DFT results

[r2SCAN meta-GGA] aluminum-substituted ZrO₂ in the ferroelectric o-phase (Pca21) with a cation doping level of 12.5%, a compensating vacancy concentration of 3.12% of O sites and sequential dopant filling of adjacent (001) cation layers, 0 GPa, relaxed Zr₂₈Al₄O₆₂ supercell, single domain, 1-axis on the long axis, 3-axis on the polarization vector as defined from cubic fluorite (remark: not checked against measurements; the polar phase is strongly distorted; uncertain, as one strain is very soft): piezoelectric constant d33 = -1.3 pm/V, piezoelectric constant d31 = -6.6 pm/V, piezoelectric constant d32 = -2.8 pm/V, piezoelectric constant d15 = -7.2 pm/V, piezoelectric constant d24 = 16.9 pm/V
[DFT-LDA] Y,Mo-codoped polar orthorhombic Hf₀.₅Zr₀.₅O₂ (Pca2₁) with 12.5% Y and 6.25% Mo on the cation sites, stress-free, one Hf₁₃Zr₁₃Y₄Mo₂O₆₄ SQS, monodomain, 1 = long axis, 3 = polarization direction with fluorite as the nonpolar reference (remark: not checked against measurements): piezoelectric constant d33 = -3.8 pm/V, piezoelectric constant d31 = -2.4 pm/V, piezoelectric constant d32 = -2.4 pm/V, piezoelectric constant d15 = -2.7 pm/V, piezoelectric constant d24 = 9.7 pm/V, piezoelectric constant d33,f of a clamped film (along c) = -5.38 pm/V
[DFT (PBEsol)] Y,V-codoped polar orthorhombic Hf₀.₅Zr₀.₅O₂ (Pca2₁) with 9.38% Y and 9.38% V on the cation sites, stress-free, one Hf₁₃Zr₁₃Y₃V₃O₆₄ SQS, monodomain, 1 = long axis, 3 = polarization direction with fluorite as the nonpolar reference (remark: not checked against measurements; the polar phase is strongly distorted; uncertain, as one strain is very soft; functionals disagree widely): piezoelectric constant d33 = -14.4 pm/V
[HSE06 hybrid DFT] Y,H-codoped polar orthorhombic ZrO₂ (Pca2₁) with Y on 6.25% of cation sites and H on 3.12% of anion sites, stress-free, one Zr₃₀Y₂O₆₂H₂ SQS, monodomain, 1 = long axis, 3 = polarization direction with fluorite as the nonpolar reference (remark: not checked against measurements): piezoelectric constant d33 = -1.5 pm/V, piezoelectric constant d31 = -3.7 pm/V, piezoelectric constant d32 = -2.6 pm/V, piezoelectric constant d15 = -3.5 pm/V, piezoelectric constant d24 = 6.9 pm/V, piezoelectric constant d33,f of a clamped film (along c) = -3.29 pm/V
[DFT-LDA] polar orthorhombic (Pca21) HfO2 with La on 6.25% of the cation sites and compensating vacancies on 1.56% of the O sites, with the dopants filling adjacent cation planes in turn, normal to the polar phase's c axis, stress-free, Hf30La2O63 cell, single domain, axis 1 the long one and 3 along the polarization as counted from fluorite (remark: not checked against measurements): piezoelectric constant d33 = -3.1 pm/V, piezoelectric constant d31 = -1.4 pm/V, piezoelectric constant d32 = -2.2 pm/V, piezoelectric constant d15 = -1.8 pm/V, piezoelectric constant d24 = 7.6 pm/V, piezoelectric constant d33,f of a clamped film (along c) = -4.35 pm/V
[r2SCAN+rVV10] Na and In co-doped wurtzite ZnO (25% and 25% of cation sites, respectively), zero stress, single Zn₂₄Na₁₂In₁₂O₄₈ SQS, monodomain state (remark: this method missed its lab check; uncertain, as one strain is very soft; functionals disagree widely): piezoelectric constant d33 = 134.5 pm/V
[DFT-LDA] Ga and Gd co-doped wurtzite AlN (4.17% and 4.17% of cation sites, respectively), zero stress, single Al₄₄Ga₂Gd₂N₄₈ SQS, monodomain state (remark: the same calculation in r2SCAN+rVV10 missed its lab check): piezoelectric constant d33 = 6.6 pm/V, piezoelectric constant d31 = -2.8 pm/V, piezoelectric constant d15 = -3.7 pm/V, piezoelectric constant d33,f of a clamped film (along c) = 4.70 pm/V
[DFT (PBEsol)] polar orthorhombic (Pca21) HfO2 with Ca on 3.12% of the cation sites, compensating vacancies on 1.56% of the O sites and uncompensated vacancies on 1.56% of the O sites, stress-free, one quasi-random Hf31CaO62 cell, single domain, axis 1 the long one and 3 along the polarization as counted from fluorite (remark: not checked against measurements): piezoelectric constant d33 = -2.3 pm/V, piezoelectric constant d31 = -1.8 pm/V, piezoelectric constant d32 = -2.0 pm/V, piezoelectric constant d15 = -2.0 pm/V, piezoelectric constant d24 = 7.9 pm/V, piezoelectric constant d33,f of a clamped film (along c) = -3.53 pm/V
[DFT (PBEsol)] polar orthorhombic (Pca21) Hf0.5Zr0.5O2 with La on 6.25% of the cation sites, Gd on 6.25% of the cation sites and compensating vacancies on 3.12% of the O sites, stress-free, one quasi-random Hf14Zr14La2Gd2O62 cell, single domain, axis 1 the long one and 3 along the polarization as counted from fluorite (remark: not checked against measurements): piezoelectric constant d33 = -1.7 pm/V, piezoelectric constant d31 = 0.1 pm/V, piezoelectric constant d32 = -2.2 pm/V, piezoelectric constant d15 = 2.6 pm/V, piezoelectric constant d24 = 10.5 pm/V, piezoelectric constant d33,f of a clamped film (along c) = -2.49 pm/V
[DFT-LDA] Sr and Hf co-doped wurtzite AlN (12.5% and 12.5% of cation sites, respectively), zero stress, single Al₃₆Sr₆Hf₆N₄₈ SQS, monodomain state (remark: the same calculation in r2SCAN+rVV10 missed its lab check): piezoelectric constant d33 = 9.9 pm/V, piezoelectric constant d31 = -4.3 pm/V, piezoelectric constant d15 = -4.8 pm/V, piezoelectric constant d33,f of a clamped film (along c) = 6.02 pm/V
[DFT-LDA] Al,P-codoped polar orthorhombic HfO₂ (Pca2₁) with 3.12% Al and 3.12% P on the cation sites, stress-free, one Hf₃₀AlPO₆₄ SQS, monodomain, 1 = long axis, 3 = polarization direction with fluorite as the nonpolar reference (remark: not checked against measurements; a more distorted form of the stress-free polar phase is lower): piezoelectric constant d33 = -2.0 pm/V, piezoelectric constant d31 = -3.1 pm/V, piezoelectric constant d32 = -2.1 pm/V, piezoelectric constant d15 = -2.5 pm/V, piezoelectric constant d24 = 9.9 pm/V, piezoelectric constant d33,f of a clamped film (along c) = -3.76 pm/V
[r2SCAN meta-GGA] La,H-codoped polar orthorhombic Hf₀.₅Zr₀.₅O₂ (Pca2₁) with La on 6.25% of cation sites and H on 3.12% of anion sites, stress-free, one Hf₁₅Zr₁₅La₂O₆₂H₂ SQS, monodomain, 1 = long axis, 3 = polarization direction with fluorite as the nonpolar reference (remark: not checked against measurements): piezoelectric constant d33 = -2.0 pm/V, piezoelectric constant d31 = -4.1 pm/V, piezoelectric constant d32 = -2.2 pm/V, piezoelectric constant d15 = -4.0 pm/V, piezoelectric constant d24 = 6.6 pm/V, piezoelectric constant d33,f of a clamped film (along c) = -3.92 pm/V